Computed values

| compound | space group | system | method | result |
|---|---|---|---|---|
| MnRhCoAl | No. 111 | - | r2SCAN | near-Fermi-level density of states (DOS, window half-width ≈ 0.4 eV) 0.645 states/eV per atom; degree of spin polarisation around E_F 8.80 %; modulus of rigidity (Hill average) 97.85 GPa; VRH Young's modulus 245.9 GPa; frequency of the highest optical mode at Γ in the computed cell 357.9 1/cm; maximum spin magnetic moment on a single atom 3.582 μ_B |
| HfZrTa6Ge4 | No. 38 | - | optB86b-vdW | near-Fermi-level density of states (DOS, window half-width ≈ 0.4 eV) 0.417 states/eV per atom |
| Fe2Pd3Ni3 | No. 47 | -3% (001) biaxial strain, out-of-plane dimension fixed | PBEsol | near-Fermi-level density of states (DOS, window half-width ≈ 0.2 eV) 0.809 states/eV per atom; degree of spin polarisation around E_F -61.78 %; maximum spin magnetic moment on a single atom 2.990 μ_B; magnetocrystalline anisotropy energy (positive for an easy axis) 0.037 meV per atom; MAE per unit volume (positive for easy-axis anisotropy) 0.514 MJ/m³; orbital magnetic moment of the most magnetic element 0.060 μ_B |
| Pd4Se | No. 114 | - | LDA | near-Fermi-level density of states (DOS, window half-width ≈ 0.4 eV) 0.547 states/eV per atom |